Simulation summary

[r2SCAN molecular dynamics] (100) surface of molybdenum, initially bare, with 5.1 sulfur atoms added per square nanometer, recoil ejection of Mo from the surface, kick along the outward normal to Mo, 9 Mo-Mo and 2 Mo-S bonds to the surface, 1.06 Å below the highest atom, 0.79 nm² cell at 0 K, one trajectory at 7.681 eV recoil: magnetic moment within the Mo's atomic spheres (at 149.39 fs) = 4.39 μB, magnetic moment within the Mo's atomic spheres (at 196.1 fs) = 4.53 μB, magnetic moment within the Mo's atomic spheres (at 251.31 fs) = 4.56 μB